Computed values

[Stillinger-Weber (force field)] Cd4ZnS4Te (Imm2) (remark: without LO-TO splitting): maximum zone-center phonon frequency (no LO-TO splitting) = 427 1/cm
[PBEsol] Pt3Cu4Al (R3m), Mn substituting for Cu (site 4 of 4), 25% Mn: density of states within about 0.4 eV of the Fermi energy = 0.693 states/eV per atom, spin polarisation in the vicinity of the Fermi level = 5.57 %, net μ_spin per cell = 3.549 μB, maximum site-projected spin moment = 3.283 μB
[HSE06] Te3V2, nanosheet: density of states within about 0.4 eV of the Fermi energy = 0.294 states/eV per atom
[optB86b-vdW] Al7Cu (No. 225), neutral Cu_Al defect (next to 10 Al and 2 Cu), aluminum-rich, 64 atoms/cell (remark: doubtful: it includes the strain energy of another functional's geometry): E_form = 0.0 eV
[DD-RSH-CAM] wurtzite-stannite Cu2ZnGeS4 (Pmn21), Br substituting for S (site 2 of 3), 1 in 16: calculated largest E_g near the Fermi energy = 1.071 eV, calculated E_LUMO − E_HOMO = 1.071 eV, net μ_spin per cell = 1 μB, maximum site-projected spin moment = 0.223 μB; vs expt.: undoped Cu2ZnGeS4 (orthorhombic, Pmn21): band gap = 2.04 eV
[MACE-MPA-0 (machine-learned potential)] HfN2Ti2 (No. 71), (1 0 0)-oriented surface, 7.7 Å thick film: surface formation energy = 2.5 J m-2
[PBEsol] Sc2Rh5ZnB2 (P4/mbm), neutral B-on-Zn antisite, 40-atom cell, from the pure elements: E_form = 1.1 eV
[r2SCAN] HgSe3Zn2 (No. 9): lattice parameter a = 7.129 Å, b = 12.40 Å, c lattice constant = 7.110 Å